DFT results

We ran transition-state theory with Eckart tunneling on r2SCAN-D4//ωB97X-D3(BJ) on the abstraction GaF3(g) + SiCl3(g) → GaF2(g) + SiCl3F(g) (remark: overstated, as the saddle lies below the reactants) and found that its log₁₀ of the rate coefficient in cm³ molecule⁻¹ s⁻¹ at 100 °C in the high-pressure limit is -9.9, its log₁₀ of the rate coefficient in cm³ molecule⁻¹ s⁻¹ at 200 °C in the high-pressure limit is -10.7, its log₁₀ of the rate coefficient in cm³ molecule⁻¹ s⁻¹ at 300 °C in the high-pressure limit is -11.3 and its log₁₀ of the rate coefficient in cm³ molecule⁻¹ s⁻¹ at 400 °C in the high-pressure limit is -11.8.
We ran ωB97X-D3(BJ) on an intermediate of the gas-phase ligand exchange Ir(acac)(cod) + Al(CH3)3 → Ir(CH3)(cod) + Al(acac)(CH3)2 (singlet, with both the old and the new bonds; acac: acetylacetonate, cod: 1,5-cyclooctadiene) and found that its entropy relative to the separated reactants at 298 K and 1 bar is -200.7 J/(mol K), its Ir···Al separation in the additional bonding contact between the reactants is 2.58 Å, its Ir-Al Mayer bond order (extra bond between the reactants) is 0.37 and its Hirshfeld charge of the first reactant fragment is 0.15 e.
We ran r2SCAN+rVV10 on H-passivated 4H-SiC(000-1), one H per surface C, after H→I exchange of 12.2 atoms per nm² (cell area 0.98 nm²) (remark: a rebuilt layer, which a real surface needn't reach; from a provisional projection; on the hexagonally stacked one of this polytype's two terraces) and found that its average ICOHP per intact Si–C backbond prior to modification, for raised surface Si coordinated to 3 added I is -7.27 eV and its bond-averaged ICOHP after modification between a lifted surface Si bound to 3 added I and the C neighbours to which it is still back-bonded is -8.93 eV.
We ran PBEsol on HSE06 geometries on La on Hf's site next to Y on Hf's site in monoclinic HfO2 in P21/c (charge -1, spin 1/2, about C1 symmetry, nucleus: O with 1 O at 2.13 Å, 3 Hf at 2.20 to 2.21 Å and 1 Y at 2.46 Å, 2.13 Å from the atom with the most spin) (remark: this charge is never the stable one) and found that its Fermi contact hyperfine coupling a_iso of ¹⁷O is -47.6 MHz, its uniaxial hyperfine constant b of the oxygen-17 nucleus (A∥ = a + 2b) is -55.2 MHz, its ¹⁷O quadrupole coupling constant is -4.97 MHz and its atomic spin population (Voronoi partitioning) is 0.351 electrons.
When an O atom (bonded to 4 Zn; 3.14 Å from the defect) at interstitial H (charge +1; as a hydroxyl; nearest metals Zn at 2.3 Å, Zn at 2.4 Å, Zn at 2.4 Å, Ga at 2.6 Å and Zn at 3.1 Å) in amorphous gallium zinc oxide with an atomic Ga:Zn ratio of 1:5 is calculated with HSE06 on r2SCAN geometries (remark: such values missed their lab check; a learned potential made the glass; includes a lasting rearrangement of the glass), the ¹⁷O quadrupolar coupling constant C_Q is 1.05 MHz.
We ran r2SCAN+rVV10 on α-PbO2-type TiO2 with 1 Ga for Ti and 1 V for Ti in 16 formula units (lowest arrangement found, stress-free) (remark: this method missed its lab check; these methods wrongly put other TiO2 phases below rutile; the α-PbO2-type cell's phonons weren't tested) and found that its energy difference ΔE relative to the rutile structure is -29.4 meV per formula unit.
When the transition state of the gas-phase oxidative addition Ir(Me-amd)(CO) + CH3OH → IrH(Me-amd)(CH3O)(CO) (singlet path; Me-amd: N,N'-dimethylacetamidinate) is calculated with ωB97X-D3(BJ), the breaking oxygen–hydrogen bond distance is 1.38 Å, the Mayer bond order for the O-H bond being cleaved is 0.32, the length of the forming Ir–O bond is 2.08 Å, the Mayer bond order of the forming Ir-O bond is 0.54, the length of the forming Ir–H bond is 1.60 Å and the Mayer bond order of the forming Ir-H bond is 0.73.
We ran r2SCAN ΔSCF on r2SCAN+rVV10 geometries on a Cl atom (bonded to Al; one of 3 alike) of intact adsorbed AlCl3 on hydroxyl-free, siloxane-reconstructed α-quartz SiO2(0001) surface (adsorption density 0.70 nm⁻²) (remark: its lab check passed, but had no case like this) and found that its Cl 2p3/2 binding energy (referenced to the vacuum level of the adsorbate-free surface, calibrated to one measured line) is 204.50 eV.
We ran GGA-PBEsol on the band of the skeletal bend at Si bonded to three F and Mo (mixed with the Mo-F stretch of F bonded to Mo and Si; the lower in wavenumber of 2 such; one mode per cell) at the reacting site before the step F* + SiF3* → SiF4 (earlier: SiF4 dissociates at its bond to F) on Mo(110) (clean) (simulation cell of 1.1 nm²) (remark: such values missed their lab check in r2SCAN+rVV10) and found that its harmonic vibrational frequency is 300 cm-1.
When Al on Si's site near the interface of SiO2 on the polar faces of Al0.25Ga0.75N (1.7 Å into the amorphous SiO2 from interface 1, the metal face, (0001), of Al0.25Ga0.75N against SiO2, at a site bonded to 4 O) is calculated with HISS (remark: one site in one model; involves a charge at which the stack's own anions bond to each other; the same calculation in HSE06 missed its lab check), the energy of the +1/0 transition level relative to the valence-band edge of Al0.25Ga0.75N is 1.06 eV.
When OOH adsorbed on Ir(111) precovered with 1.9 (Cp) per nm² (1.61 nm² cell) is calculated with r2SCAN+rVV10//rev-vdW-DF2 (remark: the same calculation in rev-vdW-DF2 missed its lab check on clean surfaces; an adsorbed state may be short-lived; the layer has a lower arrangement that the search missed), the formation energy w.r.t. H2O(g) + H2(g) is 3.04 eV.
When the transition state for gas-phase ligand exchange between SiH2ClCH3 and AlH3 to give SiH3Cl and AlH2(CH3) (reaction path with spin multiplicity 1) is calculated with ωB97X-D3(BJ), the breaking silicon–carbon bond distance is 2.13 Å, the Mayer bond order for the Si-C bond being cleaved is 0.65, the breaking aluminum–hydrogen bond distance is 1.66 Å, the Mayer bond order for the Al-H bond being cleaved is 0.46, the length of the forming Si–H bond is 1.67 Å and the Mayer bond order of the forming Si-H bond is 0.44.